Formula & Symmetry & Method & Calculated band gap E$_{g}$ [eV] \\
\hline
Pt$_{5}$Ge$_{2}$Si$_{3}$ & P4/mmm & r²SCAN & 0.0 \\